First-principles data

| crystal | system | functional | remark | result |
|---|---|---|---|---|
| Fe segregated at the Σ5 (210)[001] symmetric tilt grain boundary in fcc Cu | 1 solute atom per 0.86 nm² | r2SCAN meta-GGA | not checked against measurements | solute energy at the fracture surface, left in place after cleavage, relative to substitutional solution in bulk Cu (negative = segregates) 0.13 eV |
| Na solute at the Cu(111)∥bcc-Ta(110) CSL interface | solute coverage 1 atom per 0.78 nm², 14:10 coincidence cell, 10.2° rotation, Ta strained 3.1% and -2.7% | r2SCAN meta-GGA | not checked against measurements; an idealized interface, with no sites tried inside the Ta; the conductor would break within itself first | solute segregation energy from a bulk Cu substitutional site to the Ta fracture surface (negative = favourable) -2.70 eV |
| W at the Cu(111)/TaN(0001) coincidence interface with Ta-terminated WC-type TaN | area per solute 0.66 nm², supercell with 4:3 surface cells, rotation angle 30°, in-plane strains in TaN of -0.6% and -0.6% | r2SCAN meta-GGA | not checked against measurements; an idealized interface, with no sites tried inside the TaN; the host has moments that may be an artifact; the conductor would break within itself first | ΔE_seg (free surface) for a solute moving from a bulk Cu substitutional site onto the TaN fracture surface, negative if bound -0.36 eV |
| Hf at the coincidence heterointerface of Cu(111) on Si-terminated 3C-SiC(111) | area per solute 0.72 nm², supercell with 13:9 surface cells, rotation angle 13.9°, in-plane strains in SiC of -1.4% and -1.4% | r2SCAN meta-GGA | not checked against measurements; an idealized interface, with no sites tried inside the SiC; the conductor would break within itself first; includes a transfer of charge that parted faces wouldn't have | ΔE_seg (free surface) for a solute moving from a bulk Cu substitutional site onto the SiC fracture surface, negative if bound -0.01 eV |